According to HSE, a $\mathrm{V_{Se}}$ center in HgZnSe$_{2}$ (Pna2$_{1}$) (Wyckoff site 4a, x = 0.1, y = 0.14, z = 0.61) (remark: further charges may be stable) has a (0/+2) CTL above the VBM of 0.76 eV and a (0/+2) CTL below the CBM of 0.31 eV. At the r²SCAN+rVV10 level, the (010) surface plane of Sr$_{5}$In$_{2}$P$_{6}$ (Pbam) (a half layer of Sr termination above Sr and P) shows a tensile surface stress τ averaged over in-plane directions of -0.2 N/m. According to r²SCAN+rVV10 with HSE06 band edges, a $\mathrm{V_{In}}$ center in ZnIn$_{2}$Se$_{2}$S$_{2}$ (P1) (Wyckoff site 1a, x = 0.5, y = 0.49, z = 0.0) has a zero-phonon transition energy for hole capture by the q = 0 defect of 1.41 eV and a Franck–Condon relaxation energy on hole trapping by the 0 charge state of 1.16 eV. At the HSE level, a $\mathrm{V_{Ca}}$ center in CaSi$_{2}$O$_{5}$ (P-1) (crystallographic site 2i, (x, y, z) = (0.32, 0.96, 0.32)) shows a (−1/0) CTL above the VBM of 0.91 eV, a (−1/0) CTL below the CBM of 6.03 eV, a (−2/−1) CTL above the VBM of 1.58 eV and a (−2/−1) CTL below the CBM of 5.36 eV. According to r²SCAN, the (001) surface plane of Co$_{5}$Al$_{4}$Si (P4/mmm) (a half layer of Si termination above Co) has a specific surface energy of 2.6 J/m². According to r²SCAN+rVV10, As (Cmce) has a layer thickness between outermost atomic planes of 2.36 angstrom, a basal spacing of the crystal of 5.56 angstrom and a d$_{min}$ (interlayer, atom to atom) of 3.72 angstrom. At the r²SCAN level, DyRhBi (P-62m) shows a distance between the nearest rhodium and bismuth atoms of 2.82 angstrom and a distance between the nearest dysprosium and rhodium atoms of 3.03 angstrom. According to r²SCAN+rVV10 with HSE06 band edges, a $\mathrm{Ni_{Cd}}$ center in CdTe (defect formation energy minimized over growth conditions) (remark: further charges may be stable) has a formation energy (E$_{F}$ = E$_{g}$/2) of 0.83 eV. At the r²SCAN+rVV10 with HSE06 band edges level, a $\mathrm{F_{Te}}$ center in MgHg$_{3}$Te$_{4}$ (P-43m) (defect formation energy minimized over growth conditions) shows a formation energy (E$_{F}$ = E$_{g}$/2) of 1.91 eV. At the r²SCAN with HSE06 band edges level, N on O's site in AgMgAsO4 (I-4) (remark: further charges may be stable) shows a (−1/0) CTL above the VBM of 2.33 eV and a (−1/0) CTL below the CBM of 1.19 eV. According to r²SCAN+U, a neutral O vacancy in MgV2O5 (Cmcm) (site 8f at 0 0.04 0.63, O-rich) has a net moment change of 0.0 Bohr magnetons. According to r²SCAN with HSE06 band edges, a $\mathrm{V_{P}}$ center in CaIn$_{2}$P$_{2}$ (P6$_{3}$/mmc) has a no-phonon line energy for electron trapping by the defect in charge state 0 of 0.69 eV, a lattice relaxation energy for electron capture by the 0 charge state of 0.29 eV, a mean phonon energy ħω for electron capture at q = 0 of 21 meV, a HR factor S, lower limit (e⁻ capture, charge state 0) of 13.7, a classical barrier for nonradiative electron capture in the 0 charge state of 0.13 eV and a PL peak position for radiative electron capture by the 0 charge state of 0.40 eV. At the r²SCAN level, the (0001) surface plane of Ba$_{3}$CaBi$_{2}$O$_{9}$ (P-3m1) (a half layer of Ca termination above Ba) shows a tensile surface stress τ averaged over in-plane directions of 0.1 N/m. According to r²SCAN, the (100) surface of CaHfS3 (Pnma) (ending in 2 S over Ca) has an outward relaxation of surface S atoms relative to the slab center of -0.16 angstrom. According to r²SCAN, a neutral $\mathrm{V_{Pb}}$ center in Pb$_{2}$O$_{3}$ (P2$_{1}$/c) (4e site (0.39, 0.74, 0.85), under Pb-rich conditions) has a formation energy E$_{f}$ of 4.0 eV. At the r²SCAN with HSE06 band edges level, a $\mathrm{N_{S}}$ center in CuCdGaS$_{3}$ (Cm) (2a site, fractional coordinates 0.15, 0, 0.87, growth limit where the defect forms most readily) (remark: further charges may be stable) shows a formation energy (E$_{F}$ = E$_{g}$/2) of 1.81 eV.